A neutral vacant S site in tetragonal Li<sub>2</sub>MgGeS<sub>4</sub> (I-4, No. 82) (supercell size: 32 atoms, reference: pure elements) was studied in DFT (r2SCAN), where its E<sub>f</sub> equals 2.61 eV.

Within DFT-PBEsol, a neutral Kr interstitial defect in monoclinic H<sub>4</sub>CoO<sub>2</sub>Br<sub>2</sub> (C2/m, No. 12) (supercell size: 27 atoms, reference: pure elements) is found to have an E<sub>f</sub> of 1.35 eV.

A neutral vacant Fe site in cubic Fe<sub>3</sub>Sn<sub>7</sub> (Im-3m, No. 229) (40-atom simulation cell, Sn-rich chemical potentials) was studied in r2SCAN+SOC, where its E<sub>f</sub> equals 0.55 eV.

Within DFT (r2SCAN), a neutral F interstitial defect in monoclinic Mg<sub>5</sub>VO<sub>6</sub> (C2/m, No. 12) (supercell size: 36 atoms, reference: pure elements) is found to have an E<sub>f</sub> of 0.01 eV.